Computed values

1. Mg2AlNbO6 (space group I4/m, #87): r2SCAN meta-GGA CBM effective mass 1.72 m_0
2. InGa3NAs3 (space group Pm), +3% biaxial strain in the (010) plane: r²SCAN+D3(BJ) average DOS within approximately ±0.2 eV of the Fermi level 0.056 states/eV per atom, strain energy 20.20 meV/atom, average in-plane stress (σxx + σyy)/2 (tensile > 0) 5.075 GPa
3. Sr2MgTeO6 (space group C2/m, #12): r2SCAN meta-GGA avg. NN distance at the Mg site (4 neighbors) 2.066 angstrom
4. A15 Ti3Ir: HSE06 hybrid DFT formation energy per atom -0.6 eV per atom
5. NaRhSe2 (space group R3m, #160): PBEsol+DMFT maximum PM-phase persistent d-shell moment 0.035 μ_B, largest instantaneous d-shell magnetic moment 1.163 μ_B
6. Sc2Mn2Ni3Ru (space group Fmmm, #69): HSE06 hybrid DFT total magnetic moment per atom 1.3 μB per atom
7. YCu3P (space group P4mm, #99): WC average DOS within approximately ±0.2 eV of the Fermi level 0.378 states/eV per atom
8. rubidium cadmium chloride (space group P63/mmc, #194), +1.5% biaxial strain in the (10-10) plane, other dimensions held: r2SCAN meta-GGA strain energy 1.630 meV/atom, average in-plane stress (σxx + σyy)/2 (tensile > 0) 0.574 GPa